PBEsol on HSE06 geometries predicts that the model's 12 Si atoms bonded to three O and one N in the amorphous SiO2 in a stack of N-incorporated SiO2 on Si(001) (remark: atoms' shifts narrowly missed their lab check; one small model of the interface; the frozen core made Si's shifts 12% too large in test molecules; includes this model's interface dipole) has a mean initial-state Si 2p binding-energy shift (relative to the mean line inside the Si) of 1.47 eV, a lowest initial-state Si 2p binding-energy shift (relative to the mean line inside the Si) of 1.23 eV and a highest initial-state Si 2p binding-energy shift (relative to the mean line inside the Si) of 1.71 eV. PBEsol on HSE06 geometries gives the model's 2 Si atoms bonded to three Si and one H in the Si in a stack of HfSiO4 on Si(001) (remark: atoms' shifts narrowly missed their lab check; one small model of the interface; the frozen core made Si's shifts 12% too large in test molecules) a mean initial-state Si 2p binding-energy shift (relative to the mean line inside the Si) of -0.27 eV, a lowest initial-state Si 2p binding-energy shift (relative to the mean line inside the Si) of -0.27 eV and a highest initial-state Si 2p binding-energy shift (relative to the mean line inside the Si) of -0.27 eV.